- Hf2PdPtSn2 (Pm): DFT (r2SCAN) nearest-neighbour Pd–Sn distance 2.72 angstrom, nearest-neighbour Hf–Pt distance 2.73 angstrom, nearest-neighbour Hf–Pd distance 2.74 angstrom, nearest-neighbour Pt–Sn distance 2.74 angstrom
- Na4NpO5 (I4/m): r2SCAN+U nearest-neighbour Np–O distance 2.00 angstrom, nearest-neighbour Na–O distance 2.33 angstrom
- FeF2 (Pbcn): r2SCAN+U nearest-neighbour Fe–F distance 2.03 angstrom
- Nb2Fe (I4/mcm): DFT (r2SCAN) dNN(Fe–Fe) 2.48 angstrom, nearest-neighbour Nb–Fe distance 2.64 angstrom
- Mg4IrAu3 (P4/mmm): DFT (r2SCAN) nearest-neighbour Mg–Ir distance 2.69 angstrom, nearest-neighbour Mg–Au distance 2.82 angstrom
- Sr2AgGa (P4/mmm): DFT (r2SCAN) nearest-neighbour Sr–Ga distance 3.35 angstrom, nearest-neighbour Sr–Ag distance 3.39 angstrom
- KLaP2S6 (P21/c): DFT (r2SCAN) nearest-neighbour P–S distance 2.00 angstrom, nearest-neighbour La–S distance 3.02 angstrom, nearest-neighbour K–S distance 3.25 angstrom
- NbRu2Zn (Fm-3m): DFT (r2SCAN) nearest-neighbour Nb–Ru distance 2.66 angstrom, nearest-neighbour Ru–Zn distance 2.66 angstrom
- Mn3Ti3Sn2O16 (Cm): r2SCAN+U nearest-neighbour Mn–O distance 1.88 angstrom, nearest-neighbour Ti–O distance 1.91 angstrom, nearest-neighbour Sn–O distance 2.01 angstrom
- CeRh2Si (Cmcm): DFT (r2SCAN) nearest-neighbour Rh–Si distance 2.36 angstrom, nearest-neighbour Ce–Rh distance 2.98 angstrom
- PaZrN3 (C2/m): DFT (r2SCAN) nearest-neighbour Zr–N distance 2.12 angstrom, nearest-neighbour Pa–N distance 2.23 angstrom
- cadmium titanium oxide (Pna21): DFT (r2SCAN) nearest-neighbour Ti–O distance 1.88 angstrom, nearest-neighbour Cd–O distance 2.25 angstrom
- Y2MgS3 (P-3m1): DFT (r2SCAN) nearest-neighbour Mg–S distance 2.64 angstrom, nearest-neighbour Y–S distance 2.68 angstrom
- TlFe(CO3)2 (R-3): r2SCAN+U nearest-neighbour C–O distance 1.28 angstrom, nearest-neighbour Fe–O distance 2.01 angstrom, nearest-neighbour Tl–O distance 2.85 angstrom
- Ca2Rh3Zn (R-3m): DFT (r2SCAN) nearest-neighbour Rh–Zn distance 2.60 angstrom, nearest-neighbour Ca–Rh distance 3.02 angstrom
- BaN2Br2 (P-3m1): r2SCAN+rVV10 dNN(N–N) 1.09 angstrom, nearest-neighbour Ba–N distance 3.11 angstrom, nearest-neighbour Ba–Br distance 3.25 angstrom
- NbVPd2 (P4/mmm): DFT (r2SCAN) nearest-neighbour Nb–V distance 2.75 angstrom, dNN(Pd–Pd) 2.75 angstrom
- SrGe3S4 (Pm): DFT (r2SCAN) nearest-neighbour Ge–S distance 2.33 angstrom, nearest-neighbour Sr–S distance 2.98 angstrom
- Rb2GeO3 (P21/c): DFT (r2SCAN) nearest-neighbour Ge–O distance 1.72 angstrom, nearest-neighbour Rb–O distance 2.72 angstrom
- NpBr4Cl2 (P-1): r2SCAN+rVV10 nearest-neighbour Np–Cl distance 2.45 angstrom, nearest-neighbour Np–Br distance 2.61 angstrom
- Cs2AgRuCl6 (Fm-3m): r2SCAN+rVV10 nearest-neighbour Ru–Cl distance 2.39 angstrom, nearest-neighbour Ag–Cl distance 2.68 angstrom, nearest-neighbour Cs–Cl distance 3.59 angstrom
- Y3AgAu2In3 (P-62m): DFT (r2SCAN) nearest-neighbour Ag–In distance 2.82 angstrom, nearest-neighbour Au–In distance 2.92 angstrom, nearest-neighbour Y–Au distance 3.07 angstrom
- Ca2AgZn6 (Fm-3m): DFT (r2SCAN) nearest-neighbour Ag–Zn distance 2.58 angstrom, nearest-neighbour Ca–Zn distance 3.17 angstrom
- Pa2RhC2 (I4/mmm): DFT (r2SCAN) nearest-neighbour Rh–C distance 2.15 angstrom, nearest-neighbour Pa–C distance 2.32 angstrom
- Ca3Mg7Cu4 (C2/m): DFT (r2SCAN) nearest-neighbour Mg–Cu distance 2.69 angstrom, nearest-neighbour Ca–Cu distance 3.09 angstrom
- Ba2AgZn (P4/mmm): DFT (r2SCAN) nearest-neighbour Ba–Ag distance 3.53 angstrom, nearest-neighbour Ba–Zn distance 3.53 angstrom
- Ba5Bi3F (I4/mcm): r2SCAN+rVV10 nearest-neighbour Ba–F distance 2.63 angstrom, nearest-neighbour Ba–Bi distance 3.46 angstrom
- C13H13ClN2OS (P-1): r2SCAN+rVV10 nearest-neighbour C–Cl distance 1.73 angstrom
- AcZnAsO (P4/nmm): DFT (r2SCAN) nearest-neighbour Ac–O distance 2.46 angstrom, nearest-neighbour Zn–As distance 2.57 angstrom
- CaCu3Si2 (C2/m): DFT (r2SCAN) nearest-neighbour Cu–Si distance 2.32 angstrom, nearest-neighbour Ca–Si distance 3.06 angstrom
- Fr2Cu3SnF12 (R-3m): DFT (r2SCAN) nearest-neighbour Cu–F distance 1.90 angstrom, nearest-neighbour Sn–F distance 1.98 angstrom, nearest-neighbour Fr–F distance 3.17 angstrom
- AuIn2Ga (R3m): DFT (r2SCAN) nearest-neighbour Au–Ga distance 2.71 angstrom, nearest-neighbour Au–In distance 2.79 angstrom